Computed values

1. Zn2SnO4(010) [spinel (110)]/ZnTe(110) interface: r2SCAN+rVV10 work of separation 1.13 J m⁻², d_min (film–substrate) 1.96 angstrom, interfacial dipole energy -0.56 eV
2. PtSn2(111)/TiB(101) interface: r2SCAN+rVV10 work of separation 2.99 J m⁻², d_min (film–substrate) 2.37 angstrom, Φ(PtSn2) − Φ(TiB) 0.41 eV
3. Fm-3m ErAs(100) on C2/c Pd5B2(100): r2SCAN+rVV10 work of separation 2.03 J m⁻², d_min (film–substrate) 2.40 angstrom, Φ(ErAs) − Φ(Pd5B2) -0.41 eV
4. CaTe(100)/La2SiO5(010) interface: r2SCAN+rVV10 work of separation 0.63 J m⁻², d_min (film–substrate) 2.21 angstrom, interfacial dipole energy 0.82 eV
5. KErS2(0001)/MgTe2(110) interface: r2SCAN+rVV10 work of separation 0.25 J m⁻², d_min (film–substrate) 3.32 angstrom, interfacial dipole energy -1.83 eV
6. SrRuO3(100)/SnO2(100) interface: r2SCAN+rVV10 (remark: this method failed a lab check: work of separation) work of separation 2.16 J m⁻²
7. CdF2(110)/BaMoO4(001) interface: r2SCAN+rVV10 work of separation 0.71 J m⁻², d_min (film–substrate) 2.21 angstrom, interfacial dipole energy -0.67 eV
8. Os(0001) coating on ZrO2(111) (baddeleyite type): r2SCAN+rVV10 (remark: this method failed a lab check: a work of adhesion's change between two substrates) work of separation 1.57 J m⁻², Wad (capped at 2γ_metal) 1.57 J m⁻², contact angle 125 degrees
9. BaCO3(001)/Cu2O(111) interface: r2SCAN+rVV10 work of separation 0.77 J m⁻², d_min (film–substrate) 1.88 angstrom, interfacial dipole energy -3.04 eV
10. Ca(111) on TaB(111) (CrB structure): r2SCAN+rVV10 work of separation 2.35 J m⁻², Wad (capped at 2γ_metal) 1.12 J m⁻², contact angle 0 degrees, interface distance d_int 2.28 angstrom
11. Ti3Al(0001)/Li2O(111) interface: r2SCAN+rVV10 (remark: this method failed a lab check: work of separation) work of separation 0.97 J m⁻²
12. Pm-3m Pd3Sn(100) on Pm-3m TbHg(100): r2SCAN+rVV10 work of separation 4.20 J m⁻², d_min (film–substrate) 2.64 angstrom, Φ(Pd3Sn) − Φ(TbHg) 1.64 eV
13. Ti(0001)/Na2Te(111) interface: r2SCAN+rVV10 (remark: this method failed a lab check: work of separation) work of separation 0.86 J m⁻²
14. Rb2Te(110)/HfS3(001) interface: r2SCAN+rVV10 work of separation 0.29 J m⁻², d_min (film–substrate) 3.53 angstrom, interfacial dipole energy -1.01 eV
15. CaTe(100)/ScNiSb(110) interface: r2SCAN+rVV10 work of separation 0.81 J m⁻², d_min (film–substrate) 2.73 angstrom, interfacial dipole energy -0.75 eV
16. Nb(110) coating on Ti-ended 312 MAX-structured Ti3AlC2(0001): r2SCAN+rVV10 work of separation 4.39 J m⁻², Wad (capped at 2γ_metal) 4.39 J m⁻², contact angle 39 degrees, interface distance d_int 2.55 angstrom
17. V2Se9(110)/Rb2HgO2(001) interface: r2SCAN+rVV10 work of separation 0.27 J m⁻², d_min (film–substrate) 3.12 angstrom, interfacial dipole energy 2.31 eV
18. I-42d AgGaS2(101) on Pmn21 Ag3AsS4(010): r2SCAN+rVV10 work of separation 0.44 J m⁻², d_min (film–substrate) 2.53 angstrom, interfacial dipole energy -0.15 eV
19. Bi(0001) on TiC(001) (rock salt structure): r2SCAN+rVV10 work of separation 0.63 J m⁻², Wad (capped at 2γ_metal) 0.62 J m⁻², interface distance d_int 2.70 angstrom
20. P-6m2 ZrTe(10-10) on P4/nmm ZrSiSe(001): r2SCAN+rVV10 work of separation 0.28 J m⁻², d_min (film–substrate) 3.60 angstrom, Φ(ZrTe) − Φ(ZrSiSe) -0.30 eV
21. I-42d AgGaTe2(101) on R-3m CuInO2(01-12): r2SCAN+rVV10 work of separation 0.57 J m⁻², d_min (film–substrate) 1.92 angstrom, interfacial dipole energy 0.09 eV
22. Sr2SnS4(100)/cubic LaAlO3(110) interface: r2SCAN+rVV10 work of separation 0.76 J m⁻², d_min (film–substrate) 2.44 angstrom, interfacial dipole energy -1.78 eV
23. Ge(110)/hexagonal Si3N4(10-10) interface: r2SCAN+rVV10 work of separation 2.31 J m⁻², d_min (film–substrate) 1.91 angstrom, interfacial dipole energy -0.87 eV
24. P6/mmm MgB2(10-10) on Immm K2PtS2(011): r2SCAN+rVV10 (remark: this method failed a lab check: work of separation) work of separation 1.07 J m⁻²